Simulation summary

DFT (PBEsol) gives PtPdSi (Pm) ((001) biaxial strain, ε = +0.75%) a maximum distance from Pt to its first-shell neighbors of 2.922 Å and a strain component in the direction normal to (001) of -1.000 %.

DFT (PBE) gives PtNiGe2 (Pmc21) a maximum distance from Pt to its first-shell neighbors of 2.938 Å.

DFT (PBE) gives Mo2PtAg (Pmm2) (uniaxial strain ∥ [001]: +1%) a maximum distance from Pt to its first-shell neighbors of 2.953 Å and an average strain perpendicular to the loading direction of -0.245 %.

r2SCAN+D3(BJ) gives HfPtSe4 (C2/m) ((100) biaxial strain, ε = -0.8%) a maximum distance from Pt to its first-shell neighbors of 2.555 Å and a strain component in the direction normal to (100) of 0.642 %.

DFT (PBEsol) predicts that IrPt2NiSi4 (Pm) ((010) biaxial strain, ε = -0.5%) has a maximum distance from Pt to its first-shell neighbors of 2.895 Å and a strain component in the direction normal to (010) of 0.609 %.

DFT (PBE) predicts that Ru5Pt3Ag2 (Cmmm) (+3% uniaxial strain along [100]) has a maximum distance from Pt to its first-shell neighbors of 2.807 Å and an average strain perpendicular to the loading direction of -0.985 %.

DFT (PBEsol) predicts that Pt4S3Se3Te2 (Pm) (uniaxial strain ∥ [010]: -1.6%) has a maximum distance from Pt to its first-shell neighbors of 2.676 Å and an average strain perpendicular to the loading direction of 0.945 %.

DFT (PBEsol) predicts that PtPd2NiSi4 (Pm) (+2% uniaxial strain along [010]) has a maximum distance from Pt to its first-shell neighbors of 2.832 Å and an average strain perpendicular to the loading direction of -0.791 %.

DFT (PBE) gives Pt5Ga3 (Cmmm) (at 15 gigapascals) a maximum distance from Pt to its first-shell neighbors of 3.102 Å and a volumetric strain of -6.422 %.

DFT-LDA predicts that Pt2PdNiSi4 (Pm) ((010) biaxial strain, ε = -1%) has a maximum distance from Pt to its first-shell neighbors of 2.835 Å and a strain component in the direction normal to (010) of 1.139 %.

DFT-LDA gives K2PtSeS (Pmmm) ((001) biaxial strain, ε = -0.8%) a maximum distance from Pt to its first-shell neighbors of 2.436 Å and a strain component in the direction normal to (001) of 0.509 %.

DFT (PBE) gives ordered PtGe0.25Si0.75 (Pm) ((001) biaxial strain, ε = -0.5%) a maximum distance from Pt to its first-shell neighbors of 3.037 Å and a strain component in the direction normal to (001) of 0.499 %.

DFT (r2SCAN) gives ordered PtSi0.25Ge0.75 (Pm) ((100) biaxial strain, ε = +3%) a maximum distance from Pt to its first-shell neighbors of 3.190 Å and a strain component in the direction normal to (100) of -2.952 %.

DFT (PBE) gives FeCoPtNi (Pmmm) ((001) biaxial strain, ε = +0.8%) a maximum distance from Pt to its first-shell neighbors of 2.615 Å and a strain component in the direction normal to (001) of -0.776 %.

DFT-LDA predicts that MnFePtNi (Pmmm) ((001) biaxial strain, ε = -1.2%) has a maximum distance from Pt to its first-shell neighbors of 2.563 Å and a strain component in the direction normal to (001) of 1.174 %.

DFT (PBEsol) predicts that Re3Fe3Pt2 (Amm2) (uniaxial strain ∥ [001]: -1.5%) has a maximum distance from Pt to its first-shell neighbors of 2.727 Å and an average strain perpendicular to the loading direction of 0.428 %.

r2SCAN+D3(BJ) predicts that TaPtS4 (P2/m) (at 1 gigapascals) has a maximum distance from Pt to its first-shell neighbors of 2.420 Å and a volumetric strain of -2.591 %.

DFT (PBEsol) predicts that FePtPdNi (Pmmm) ((010) biaxial strain, ε = -1.5%) has a maximum distance from Pt to its first-shell neighbors of 2.688 Å and a strain component in the direction normal to (010) of 1.698 %.

DFT (PBEsol) gives FePd2Pt (Pmmm) (uniaxial strain ∥ [010]: -1.6%) a maximum distance from Pt to its first-shell neighbors of 2.747 Å and an average strain perpendicular to the loading direction of 0.649 %.

DFT (PBE) gives TiPt3Si3Ge (Pm) (-2% uniaxial strain along [010]) a maximum distance from Pt to its first-shell neighbors of 2.966 Å and an average strain perpendicular to the loading direction of 0.662 %.

DFT (PBE) predicts that platinum digermanide (Pnnm) ((100) biaxial strain, ε = +0.5%) has a maximum distance from Pt to its first-shell neighbors of 2.572 Å and a strain component in the direction normal to (100) of -0.512 %.

DFT (r2SCAN) predicts that PtCuAl4 (Cmmm) (at 9 gigapascals) has a maximum distance from Pt to its first-shell neighbors of 2.814 Å and a volumetric strain of -6.343 %.

DFT (PBE) predicts that PtNi3Si4 (Pmc2_1) ((001) biaxial strain, ε = -3%) has a maximum distance from Pt to its first-shell neighbors of 2.836 Å and a strain component in the direction normal to (001) of 2.841 %.

DFT (PBEsol) predicts that RhCoPt2 (C2/m) (uniaxial strain ∥ [001]: +2%) has a maximum distance from Pt to its first-shell neighbors of 2.755 Å and an average strain perpendicular to the loading direction of -0.568 %.